Computed values

Task: estimate the rVV10 result for Br₂ICl [C2/m] (biaxially strained by +3% in the (001) plane, cell otherwise fixed) (remark: doubtful: it relaxed to a cell whose proportions differ from the given one's by over 8%).
Answer: energy difference ΔE with respect to the unstrained lattice 5.966 meV per atom and mean in-plane stress (negative in compression) 0.900 GPa